Formula, Case, Functional, Total energy per atom referenced to zero strain [meV/atom], Uniaxial stress σ (positive in tension) [GPa]
18R-SZn, uniaxial strain ε = -0.5% along [0001], PET-MAD-S 1.6 (machine-learned potential), 0.175, -0.586